First-principles data

- GaInSSe2 (Cc): LDA hole mass (harmonic mean over directions) 0.393 m_e, energy of mixing from In2SSe2 and Ga2SSe2 in the I41md structure -3.667 meV/atom